{"formula": "AlGaMgO4", "sg": "Imma", "case": "-1.6% uniaxial strain along [100]", "xc": "PET-OMAD-S (machine-learned potential)", "V/N [Å^3/atom]": 10}
{"formula": "AlFeLa2O6", "sg": "Fm-3m", "case": "at 3 GPa", "xc": "DFT-PBEsol", "remark": "doubtful: the cells may be in different spin or electronic states, so their differences needn't come from the stated change", "V/N [Å^3/atom]": 11}
{"formula": "NbTi5N6", "sg": "P-3m1", "xc": "MACE-MPA-0 (machine-learned potential)", "V/N [Å^3/atom]": 10}
{"formula": "zinc silicon diphosphide", "sg": "P3m1", "xc": "r2SCAN+rVV10", "V/N [Å^3/atom]": 19}